| Crystal | Space group | Functional | Lowest E<sub>f</sub> (antisite pair) [eV] |
|---|---|---|---|
| Fe<sub>8</sub>Co<sub>2</sub>Ge | C2/m | r²SCAN | -0.56 |